{"compound": "YSc3In4O12", "space_group": "R3", "method": "PBE", "energy of mixing from ScInO3 and YInO3 in the R3c structure [meV/atom]": 7.835}